Simulation summary

- amorphous InGaZnO4 of low density (4.75 g/cm³), O atom (of a hydroxyl; neighbours In at 2.06 Å (which has 4 O), In at 2.30 Å (5 O); H at 0.968 Å; 0.97 Å from the defect) at interstitial H (charge +1; as a hydroxyl; nearest metals In at 2.6 Å, In at 2.6 Å, Zn at 3.7 Å, Zn at 3.7 Å and Zn at 3.8 Å): HSE06 ΔSCF on r2SCAN geometries (remark: a learned potential made the glass; without the cell's charged background, about 0.2 eV higher per unit of positive charge) core-level O 1s binding-energy shift (relative to its element's mean in the defect-free film) 1.53 eV